crystal	symmetry	system	method	thermoelectric power at 300 K and a carrier density of 1e+18 cm⁻³ [μV/K]	thermoelectric power at 300 K and a carrier density of 1e+19 cm⁻³ [μV/K]	thermoelectric power at 300 K and a carrier density of 1e+20 cm⁻³ [μV/K]	thermoelectric power at 300 K and a carrier density of 1e+21 cm⁻³ [μV/K]
Ga2AlSb3	I-4m2	electrons	HSE06+SOC	-392	-251	-102	-31